Simulation summary

DFT (PBEsol) predicts that the yttrium indium oxide Y₆In₂O (Fm3̄m) has a mass density of 5.92 g/cm^3, a formation energy ΔEcp relative to the most competing phases of 39 meV per atom and a DOS at the Fermi level of 0.70 per eV per atom. r2SCAN meta-GGA gives the barium lanthanum telluride Ba₅La₃Te₈ (R3̄m) a mass density of 5.57 g/cm^3, a formation energy ΔEcp relative to the most competing phases of 36 meV per atom, a cohesive energy per atom of 4.49 eV atom⁻¹ and a DOS at the Fermi level of 0.46 per eV per atom.